DFT results

According to PBEsol, the band of the Si-O stretch of O bonded to Mo and Si (mixed with the Mo-O stretch of O bonded to Mo and Si; one mode per cell) at the reacting site after the step O-MoCl4* + BEt3 → O-MoEtCl3* + BEt2Cl (earlier: MoCl5 binds at O-H and loses Cl as HCl) on α-cristobalite SiO2(101) slab bearing 4.9 single silanols (≡Si-OH) per square nanometer of surface (1.6 nm² per periodic cell) (remark: such values missed their lab check in r2SCAN+rVV10; the product may have lower forms) has a harmonic wavenumber of 990 cm-1.